With DFT-PBE, we obtain for a (110)-oriented surface of RuCoAl2 in No. 123 (film thickness 10.3 Å) (remark: doubtful: it includes the strain energy of another functional's geometry) a surface formation energy of 2.17 J/m2.

Calculations on a neutral Li vacancy (site 4 of 4) in Li6Cl5Br in P2/m (24-atom cell) with DFT-PBEsol yield an avg. 1NN radial relaxation around the defect (+ outward, − inward) of 0.066 Å and a maximum atomic displacement in the host lattice of 0.212 Å.

Calculations on In4Ga4As6SbP in No. 6 with SevenNet-l3i5 (machine-learned potential) yield a ΔH_f of -0.24 eV/atom.

With MACE-MPA-0 (machine-learned potential), we obtain for a neutral Ta vacancy (site 2 of 2) in TiWTa4Al18 in Cmmm (48-atom cell, from the pure elements) a defect formation energy of 1.85 eV.

Calculations on In2Ga4PSb5 in No. 6 with RPBE (remark: doubtful: it includes the strain energy of another functional's geometry) yield a ΔH_f of -0.19 eV/atom.

With PET-OMAD-S+D3(BJ) (machine-learned potential), we obtain for a (110)-oriented surface of sphalerite (ZnS) (film thickness 7.7 Å) a surface formation energy of 0.78 J/m2.

Calculations on SnGe in No. 164 with DFT-PBEsol yield a D(E) averaged from about 0.2 eV below to about 0.2 eV above E_F of 0.239 states/eV per atom.

With DFT-PBE, we obtain for CoPdNi in No. 156 a B_0 of 184 GPa.

Calculations on CoAl3 in No. 123 with DFT-PBE yield a lattice parameter a of 2.754 Å and a cell parameter along the c axis of 7.480 Å.

Calculations on a (0001)-oriented surface of ScCd3 in No. 194 (film thickness 9.6 Å) with PET-OMat-S (machine-learned potential) yield a surface formation energy of 0.79 J/m2.

Calculations on a (11-20)-oriented surface of CuPt-ordered GaAlAs2 in No. 160 (film thickness 12.0 Å) with PET-OMat-S (machine-learned potential) yield a surface formation energy of 0.63 J/m2.

With DFT-PBEsol, we obtain for SrCaTi2O6 in No. 225 a Voigt–Reuss–Hill shear modulus of 114.8 GPa and a Young's modulus (Voigt–Reuss–Hill average) of 286.1 GPa.

With PBE+D3(BJ), we obtain for chlorine incorporated on the selenium sublattice (ClSe) (site 3 of 4) in Bi3Sb3Se4Te5 in No. 1 (1-in-8 replacement) a calculated electronic gap between occupied and empty levels of 0.000 eV.

Calculations on hexagonal TiB2 with DFT-PBE yield a product of resistivity and electron mean free path along the c direction of 28.82 10⁻¹⁶ Ω m².

With rev-vdW-DF2, we obtain for a 2D form of NbSTe in No. 160 (2-layer) (remark: doubtful) a vacuum work function of 5.10 eV.

With PBE+D3, we obtain for the (11-20) surface of InGaPSb in R3m (4.2 Å film) an ionisation energy of 5.12 eV.

Calculations on Si3CGe2 in No. 156 with PBE+D2 yield a D(E) averaged from about 0.4 eV below to about 0.4 eV above E_F of 0.135 states/eV per atom.

Calculations on the (110) surface of L10 NiPt in P4/mmm (9.5 Å film) with vdW-DF-C09 yield a vacuum work function of 5.19 eV.

Calculations on In substituting for V (next to 3 Se and 3 Te) in V2S2SeTe in P3m1 (8.33% In) with DFT-r2SCAN yield a D(E) averaged from about 0.4 eV below to about 0.4 eV above E_F of 0.393 states/eV per atom, a DOS spin polarization near E_F of 13.10 %, a net spin magnetic moment per cell of 12.44 μB and a largest local magnetic moment (spin contribution) of 1.574 μB.

Calculations on a (100)-oriented surface of BaSrSi4 in No. 119 (film thickness 9.0 Å) with DFT (LDA) (remark: doubtful: it includes the strain energy of another functional's geometry) yield a surface formation energy of 0.90 J/m2.

With DFT-r2SCAN, we obtain for a neutral copper-site vacancy (VCu) in Hf2CoCu in No. 123 (supercell size: 32 atoms, reference: pure elements) (remark: doubtful: it includes the strain energy of another functional's geometry) a defect formation energy of 0.85 eV.

With optB88-vdW, we obtain for Cd3F2Br2Cl2 in No. 69 a mean atomic volume of 29.2 Å3/atom.

Calculations on a neutral Nb-on-Ta antisite in TaNbO5 in Pmm2 (28-atom cell, from the pure elements) with DFT-PBE yield a defect formation energy of 0.52 eV.

With DFT-PBEsol, we obtain for a (010)-oriented surface of HfTiS4 in No. 7 (film thickness 11.9 Å) a calculated E_g (direct) of 0.417 eV.